Experiment gives Mg3As2 (phase not stated) a formation enthalpy of -440 kJ/mol (298 K, Knudsen effusion mass spectrometry). According to PW91, Mg3As2 [Pn-3m] has a formation energy of -0.50 eV/atom.

According to GGA-PBEsol, GeSn3O8 [R3m] has a formation energy of -1.31 eV/atom.